Calculated properties

tungsten monocarbide (P-6m2, #187), germanium impurity atoms dissolved, Δμ_i ≤ 0 and vacancy E_f ≥ 0 as the only bounds on the rich limits, no limits from other compounds; r²SCAN (remark: this method missed its lab check); activation energy for W-vacancy-mediated diffusion at equilibrium under W-rich conditions, referenced to the most stable site: 10.41 eV; W-rich equilibrium activation enthalpy of diffusion via V_C, with its most stable site as the zero of energy: 5.83 eV; C-rich equilibrium activation enthalpy of diffusion via V_W, with its most stable site as the zero of energy: 9.02 eV; activation energy for C-vacancy-mediated diffusion at equilibrium under C-rich conditions, referenced to the most stable site: 6.30 eV